non-resonant production of the fragment ion pair Hf⁺ + NH2⁻ by electron impact on gaseous Hf(NH2) by ωB97M-V//ωB97X-D3(BJ) (remark: not checked against measurements; spin-contaminated; an atom's spin-orbit lowering may be too small) → 0 K thermochemical limit for the reaction 10.19 eV
electron-impact ion-pair formation of I⁺ and F⁻ from gas-phase IF by r2SCAN-D4//ωB97X-D3(BJ) (remark: not checked against measurements) → 0 K thermochemical limit for the reaction 9.79 eV
the gas-phase dissociative electron attachment e⁻ + BMe2(NCO) → BMe(NCO)⁻ + CH3 by PBE0-D3(BJ)//ωB97X-D3(BJ) (remark: not checked against measurements) → 0 K thermochemical limit for the reaction 3.83 eV
gas-phase dissociative electron attachment e⁻ + GeMe2I2 → GeMe2I + I⁻ by CCSD(T)//ωB97X-D3(BJ) (remark: not checked against measurements) → 0 K thermochemical limit for the reaction -0.05 eV
the gas-phase dissociative electron attachment e⁻ + CF3CH2CHF2 → CHF2CH2CF2 + F⁻, parent molecule: 1,1,1,3,3-pentafluoropropane by ωB97M-V//ωB97X-D3(BJ) (remark: not checked against measurements) → 0 K thermochemical limit for the reaction 2.09 eV
electron-impact fragmentation of Re(OH)2 gas into the positive ion Re(OH)⁺ and the negative ion OH⁻ by r2SCAN-D4//ωB97X-D3(BJ) (remark: not checked against measurements; includes a large, rough spin-orbit shift; a ground state's spin is unsure) → 0 K thermochemical limit for the reaction 10.52 eV
dissociative attachment process e + CrOF2 → O + CrF2⁻ in the gas phase by CCSD(T)//ωB97X-D3(BJ) (remark: not checked against measurements; some of this molecule's thresholds have a large triples correction) → 0 K thermochemical limit for the reaction 3.58 eV
the gas-phase dissociative ionization e⁻ + Hmmp → (CH3)2COH + CH2OMe⁺ + 2 e⁻, parent molecule: 1-methoxy-2-methyl-2-propanol by B2GP-PLYP-D3(BJ)//ωB97X-D3(BJ) (remark: this method's mean absolute error is over its lab check's limit) → 0 K thermochemical limit for the reaction 10.38 eV
gas-phase reaction e + Si(CF3)2 → Si(CF3)⁺ + CF3⁻ + e (ion-pair formation, rearranged cation) by PBE0-D3(BJ)//ωB97X-D3(BJ) (remark: not checked against measurements) → 0 K thermochemical limit for the reaction 8.06 eV
reaction IrOBr(g) + e⁻ → IrO⁺(g) + Br(g) + 2e⁻ by r2SCAN-D4//ωB97X-D3(BJ) (remark: not checked against measurements) → 0 K thermochemical limit for the reaction 12.91 eV
process MoCl2Br(g) + e⁻ → MoCl2(g) + Br⁺(g) + 2e⁻ by CCSD(T)//ωB97X-D3(BJ) (remark: not checked against measurements) → 0 K thermochemical limit for the reaction 14.99 eV
gas-phase DEA reaction SiClI3 + e⁻ → SiClI2 + I⁻ by CCSD(T)//ωB97X-D3(BJ) (remark: not checked against measurements) → 0 K thermochemical limit for the reaction -0.10 eV
the gas-phase dissociative electron attachment e⁻ + SiMeBr3 → SiBr3 + CH3⁻ by r2SCAN-D4//ωB97X-D3(BJ) (remark: not checked against measurements) → 0 K thermochemical limit for the reaction 3.63 eV
CHCl⁻ + CCl2 fragmentation channel in DEA to gaseous C2HCl3, parent molecule: trichloroethylene by B2GP-PLYP-D3(BJ)//ωB97X-D3(BJ) (remark: not checked against measurements) → 0 K thermochemical limit for the reaction 4.66 eV
dissociative attachment process e + ReO2Cl2 → O + ReOCl2⁻ in the gas phase by PBE0-D3(BJ)//ωB97X-D3(BJ) (remark: not checked against measurements) → 0 K thermochemical limit for the reaction 3.78 eV
gas-phase dissociative electron attachment e⁻ + Mo(NtBu)(NMe2) → Mo(NMe2) + NtBu⁻ by B2GP-PLYP-D3(BJ)//ωB97X-D3(BJ) (remark: not checked against measurements) → 0 K thermochemical limit for the reaction 4.83 eV
the gas-phase dissociative ionization e⁻ + HOCl → ClO⁺ + H + 2 e⁻ by r2SCAN-D4//ωB97X-D3(BJ) (remark: not checked against measurements) → 0 K thermochemical limit for the reaction 14.43 eV
free-electron attachment to vapor-phase GeCl4(NH3) releasing one chlorine atom and leaving GeCl3(NH3)⁻ as a loosely bound adduct of its fragments by r2SCAN-D4//ωB97X-D3(BJ) (remark: not checked against measurements) → 0 K thermochemical limit for the reaction -0.13 eV
the gas-phase dissociative ionization e⁻ + HfFCl3 → HfCl3 + F⁺ + 2 e⁻ by ωB97M-V//ωB97X-D3(BJ) (remark: not checked against measurements) → 0 K thermochemical limit for the reaction 24.28 eV
dipolar dissociation (DD) channel e⁻ + SnCl2I2 → I⁻ + [SnCl2I]⁺ + e⁻ (gas phase) by CCSD(T)//ωB97X-D3(BJ) (remark: not checked against measurements) → 0 K thermochemical limit for the reaction 7.66 eV
gas-phase dissociative electron attachment e⁻ + SnMe(CF3) → SnMe + CF3⁻ by PBE0-D3(BJ)//ωB97X-D3(BJ) (remark: not checked against measurements) → 0 K thermochemical limit for the reaction 0.83 eV
dissociative attachment process e + AlH(NH2)2 → H + Al(NH2)2⁻ in the gas phase by B2GP-PLYP-D3(BJ)//ωB97X-D3(BJ) (remark: not checked against measurements) → 0 K thermochemical limit for the reaction 2.69 eV
the gas-phase dissociative ionization e⁻ + AlCl2(OH) → AlCl(OH) + Cl⁺ + 2 e⁻ by CCSD(T)//ωB97X-D3(BJ) (remark: not checked against measurements) → 0 K thermochemical limit for the reaction 17.94 eV
dissociative attachment process e + NiOBr → O + NiBr⁻ in the gas phase by B2GP-PLYP-D3(BJ)//ωB97X-D3(BJ) (remark: not checked against measurements; a ground state's spin is unsure; an electronic state is unsure) → 0 K thermochemical limit for the reaction 1.88 eV